Simulation summary

ωB97M-V//ωB97X-D3(BJ) predicts that the reactant complex (RC) for NbBr5 + (CH3)2NNH2 → Nb(CH3N(CH3)NH)Br4 + HBr (protolysis, gas phase) (singlet state) (remark: not checked against measurements) has a ΔH_298 with respect to the isolated reactants of -105.8 kJ mol⁻¹.
PW6B95-D3(BJ)//ωB97X-D3(BJ) gives an intermediate of the gas-phase ligand exchange Ir(acac)(cod) + AlCl3 → Ir(cod)Cl + Al(acac)Cl2 (singlet, with both the old and the new bonds; acac: acetylacetonate, cod: 1,5-cyclooctadiene) (remark: not checked against measurements) a ΔH_298 with respect to the isolated reactants of -150.2 kJ mol⁻¹.
PW6B95-D3(BJ)//ωB97X-D3(BJ) predicts that the reactant complex of the gas-phase protolysis Rh(hfac)(CO)2 + (CH3)3CNH2 → Rh((CH3)3CNH)(CO)2 + Hhfac (singlet; Hhfac: hexafluoroacetylacetone (enol), hfac: hexafluoroacetylacetonate) (remark: not checked against measurements) has a ΔH_298 with respect to the isolated reactants of -44.2 kJ mol⁻¹.
PW6B95-D3(BJ)//ωB97X-D3(BJ) predicts that the reactant complex of the gas-phase protolysis Ti(N(CH3)2)2Cl2 + CH3OH → Ti(N(CH3)2)(CH3O)Cl2 + HN(CH3)2 (singlet state) (remark: not checked against measurements) has a ΔH_298 with respect to the isolated reactants of -38.8 kJ mol⁻¹.
r2SCAN-D4//ωB97X-D3(BJ) gives the reactant-side complex (gas-phase ligand exchange, RuF5 + SiH(CH3)3 → RuHF4 + SiF(CH3)3) (spin-3/2 state) (remark: not checked against measurements) a ΔH_298 with respect to the isolated reactants of -128.2 kJ mol⁻¹.
ωB97M-V//ωB97X-D3(BJ) gives the product complex of the gas-phase abstraction Pt(MeCp)(CH3)3 + O → Pt(cyclo[C(CH2)CHCHCHCH])(CH3)3 + OH (S = 1) (remark: not checked against measurements) a ΔH_298 with respect to the isolated reactants of -57.0 kJ mol⁻¹.
r2SCAN-D4//ωB97X-D3(BJ) gives the reactant complex of the gas-phase abstraction Pt(CH3)3Cp + Cl → Pt(CH2)(CH3)2Cp + HCl (doublet spin state) (remark: not checked against measurements) a ΔH_298 with respect to the isolated reactants of -141.0 kJ mol⁻¹.
r2SCAN-D4//ωB97X-D3(BJ) predicts that an intermediate of the gas-phase ligand exchange Sc(Me-amd)Cp2 + Si2H6 → ScHCp2 + CH3NC(CH3)N(CH3)SiH2SiH3 (singlet, with both the old and the new bonds; Me-amd: N,N'-dimethylacetamidinate) (remark: not checked against measurements) has a ΔH_298 with respect to the isolated reactants of 45.1 kJ mol⁻¹.
r2SCAN-D4//ωB97X-D3(BJ) predicts that an intermediate of the gas-phase ligand exchange Ni(Me-amd)2 + BH3 → NiH(Me-amd) + BH2N(C(CH3)(NCH3))(CH3) (singlet, with both the old and the new bonds; Me-amd: N,N'-dimethylacetamidinate) (remark: not checked against measurements; spin-contaminated) has a ΔH_298 with respect to the isolated reactants of -234.8 kJ mol⁻¹.
ωB97M-V//ωB97X-D3(BJ) predicts that the product complex of the gas-phase protolysis MoH2(EtCp)2 + N2H4 → MoH2(NH2NH)(EtCp) + EtCpH (singlet; EtCpH: 1-ethylcyclopentadiene) (remark: not checked against measurements) has a ΔH_298 with respect to the isolated reactants of 94.7 kJ mol⁻¹.
PBE0-D3(BJ)//ωB97X-D3(BJ) gives the reactant complex of the gas-phase protolysis Rh(EtCp)(cod) + HCOOH → Rh(HCOO)(cod) + EtCpH (singlet; EtCpH: 1-ethylcyclopentadiene, cod: 1,5-cyclooctadiene) (remark: not checked against measurements) a ΔH_298 with respect to the isolated reactants of -33.4 kJ mol⁻¹.
PW6B95-D3(BJ)//ωB97X-D3(BJ) predicts that the reactant complex of the gas-phase oxidative addition Rh(Me-amd)(CO)2 + Cl2 → Rh(Me-amd)Cl2(CO)2 (singlet; Me-amd: N,N'-dimethylacetamidinate) (remark: not checked against measurements) has a ΔH_298 with respect to the isolated reactants of -35.5 kJ mol⁻¹.
PW6B95-D3(BJ)//ωB97X-D3(BJ) gives the product complex of the gas-phase abstraction Sc(acac)3 + OH → Sc(CH3C(O)CHC(CH2)O)(acac)2 + H2O (doublet; acac: acetylacetonate) (remark: not checked against measurements) a ΔH_298 with respect to the isolated reactants of -128.1 kJ mol⁻¹.
PBE0-D3(BJ)//ωB97X-D3(BJ) gives the reactant complex (RC) for RhF6 + (CH3)2NNH2 → Rh(CH3N(CH3)NH)F5 + HF (protolysis, gas phase) (spin-3/2 state) (remark: not checked against measurements) a ΔH_298 with respect to the isolated reactants of -326.9 kJ mol⁻¹.
r2SCAN-D4//ωB97X-D3(BJ) predicts that the reactant complex of the gas-phase ligand exchange Zr(N(CH3)2)4 + Zn(C2H5)2 → Zr(N(CH3)2)3(C2H5) + Zn(N(CH3)2)(C2H5) (singlet) (remark: not checked against measurements) has a ΔH_298 with respect to the isolated reactants of -38.6 kJ mol⁻¹.
PBE0-D3(BJ)//ωB97X-D3(BJ) gives the reactant complex of the gas-phase ligand exchange TaHI4 + AlH3 → TaH2I3 + AlH2I (singlet) (remark: not checked against measurements) a ΔH_298 with respect to the isolated reactants of -133.0 kJ mol⁻¹.
ωB97M-V//ωB97X-D3(BJ) gives the product complex of the gas-phase abstraction Al(CH3)3 + NH2 → Al(CH2)(CH3)2 + NH3 (doublet) (remark: not checked against measurements) a ΔH_298 with respect to the isolated reactants of -129.0 kJ mol⁻¹.
PBE0-D3(BJ)//ωB97X-D3(BJ) gives the product complex of the gas-phase protolysis Ir(acac)(CO)2 + (CH3)3CNH2 → Ir((CH3)3CNH)(CO)2 + Hacac (singlet; Hacac: acetylacetone (enol), acac: acetylacetonate) (remark: not checked against measurements) a ΔH_298 with respect to the isolated reactants of 77.6 kJ mol⁻¹.
ωB97M-V//ωB97X-D3(BJ) predicts that the product-side complex on the gas-phase ligand-exchange pathway from TaH2(CH3)Cl2 + BH3 to TaH3Cl2 + BH2CH3 (singlet state) (remark: not checked against measurements) has a ΔH_298 with respect to the isolated reactants of -198.7 kJ mol⁻¹.
PBE0-D3(BJ)//ωB97X-D3(BJ) (ωB97X-V for some structures) predicts that the reactant-side complex (gas-phase ligand exchange, WO(CH3)Cl3 + Al(CH3)3 → WO(CH3)2Cl2 + Al(CH3)2Cl) (singlet state) (remark: not checked against measurements) has a ΔH_298 with respect to the isolated reactants of -42.8 kJ mol⁻¹.
ωB97M-V//ωB97X-D3(BJ) gives the reactant complex of the gas-phase oxidative addition Ru(cod)(CO)2 + SiH2Cl2 → RuH(SiHCl2)(cod)(CO)2 (singlet; cod: 1,5-cyclooctadiene) (remark: not checked against measurements) a ΔH_298 with respect to the isolated reactants of -38.7 kJ mol⁻¹.
PW6B95-D3(BJ)//ωB97X-D3(BJ) gives the initial complex formed between W(CH3)6 and HCOOH in the gas phase before protolytic cleavage to W(HCOO)(CH3)5 and CH4 (singlet state) (remark: not checked against measurements) a ΔH_298 with respect to the isolated reactants of -16.2 kJ mol⁻¹.
PBE0-D3(BJ)//ωB97X-D3(BJ) gives the reactant complex of the gas-phase abstraction ScCp2Cl + H → ScCp2 + HCl (doublet spin state) (remark: not checked against measurements) a ΔH_298 with respect to the isolated reactants of -20.9 kJ mol⁻¹.
PW6B95-D3(BJ)//ωB97X-D3(BJ) predicts that the pre-reactive complex of the abstraction Ta(CH3)3Cl2 + F → Ta(CH2)(CH3)2Cl2 + HF in the gas phase (doublet spin state) (remark: not checked against measurements) has a ΔH_298 with respect to the isolated reactants of -308.6 kJ mol⁻¹.